HfSn2S6, sheet by GGA-PBEsol -> calculated smallest direct gap 1.475 eV
TmMn<sub>6</sub>GaGe<sub>5</sub> (#183) by GGA-PBE -> volume 14.5 Å³/atom
sulvanite-type Cu<sub>3</sub>TaS<sub>4</sub> by GGA-PBEsol -> volume 20.2 Å³/atom
Ag<sub>2</sub>HfS<sub>2</sub>Se (#12), uniaxially strained by +2% along [010], zero transverse strain by r²SCAN -> hole mass (harmonic mean over directions) 0.727 m_e, energy relative to the unstrained cell 2.308 meV/atom, uniaxial stress, positive in tension 1.701 GPa
La<sub>2</sub>Pt<sub>3</sub>Cd<sub>3</sub> (#38) by optB88-vdW -> calculated band gap 0.00 eV
orthorhombic PbZrO<sub>3</sub>, (001) plane strained biaxially by +1% by r²SCAN -> calculated band gap 3.23 eV
NaHF<sub>2</sub> (#166) by GGA-PBEsol -> density 2.128 g/cm³, mean distance to the nearest neighbour 1.438 Å, lattice constant a 3.488 Å, lattice constant c 13.78 Å, mean distance from the Na site to its 6 nearest neighbours 2.320 Å; vs experimental value: density 2.14 g/cm³, a = 3.5 Å (F5_1 type)
In<sub>2</sub>Ga<sub>2</sub>AsSb<sub>3</sub> (#166), uniaxial strain ε = -0.75% along [0001] by AM05 (remark: doubtful) -> density of states within about 0.2 eV of the Fermi level 0.588 states/eV per atom
AgSnSb (#156), (0001) plane strained biaxially by +1% by PBEsol+SOC -> density of states within about 0.2 eV of the Fermi level 0.456 states/eV per atom, mean Fermi velocity 8.478 10⁵ m/s
Nb<sub>4</sub>MgC<sub>2</sub>As (#187) by r²SCAN -> volume 15.3 Å³/atom
AlSiO<sub>3</sub> (#162), (0001) plane strained biaxially by +1.5% by vdW-DF2 -> volume 11.7 Å³/atom
ZrNi<sub>2</sub>Si<sub>2</sub> (#139), (100) plane strained biaxially by -1% by LDA -> density of states within about 0.2 eV of the Fermi level 0.553 states/eV per atom